Calculated properties

Calculations on the reaction Cu(NH2)2(g) → Cu(NH2)(g) + NH2(g) with CCSD(T)//ωB97X-D3(BJ) (remark: not checked against measurements) yield a bond dissociation energy at 0 K of 2.64 eV. Calculations on the vapor-phase elimination of atomic F from GeH3F to give GeH3 with PBE0-D3(BJ)//ωB97X-D3(BJ) (remark: not checked against measurements) yield a bond dissociation energy at 0 K of 5.19 eV.